Computed values

At the PBEsol level, ZrTiN2 (P4/mmm) shows a mean density of states in a window of roughly ±0.4 eV centred on EF of 0.409 states/eV per atom.

According to LDA, SbNbS4 (P-6m2, #187) has a mean density of states in a window of roughly ±0.4 eV centred on EF of 0.603 states/eV per atom.

At the PBE level, P substituting for S (P_{S}) in Ta5AuS (F-43m, #216) (sublattice concentration 1/4) shows a mean density of states in a window of roughly ±0.4 eV centred on EF of 0.585 states/eV per atom.

At the PW91 level, Ga substituting for Al (Ga_{Al}) (next to 6 Al, 6 Ni and 1 Pt) in PtNi3Al4 (R3, #146) (doped with 12.5% gallium) (remark: doubtful) shows a mean density of states in a window of roughly ±0.4 eV centred on EF of 0.263 states/eV per atom.

At the revPBE level, YAuCu4 (F-43m, #216) shows a mean density of states in a window of roughly ±0.4 eV centred on EF of 0.494 states/eV per atom.

At the r2SCAN level, MoGeSi (I4mm, #107) shows a mean density of states in a window of roughly ±0.4 eV centred on EF of 0.146 states/eV per atom.

According to LDA, a neutral Cu-on-Ca antisite (Cu_{Ca}) in infinite-layer CaCuO2 (32-atom supercell) has a mean density of states in a window of roughly ±0.4 eV centred on EF of 0.254 states/eV per atom.

At the WC level, Ge substituting for Al (next to 4 Cu and 4 Ir) in IrCoCu2Al4 (P4mm) (25% Ge) shows a mean density of states in a window of roughly ±0.4 eV centred on EF of 0.410 states/eV per atom, a total spin magnetic moment of the cell of 0.033 μ_B and a largest local magnetic moment (spin contribution) of 0.050 μ_B.